DFT results

1. WN [Cmcm, No. 63]: GGA-PBEsol density of states within about 0.4 eV of the Fermi energy 0.327 states/eV per atom
2. Li4Ca2MgSi2N6 [C2/m, No. 12], point defect Bi_Si, 1 out of 4: DFT-LDA (remark: doubtful: it includes the strain energy of another functional's geometry) substitution energy E_sub 7.9 eV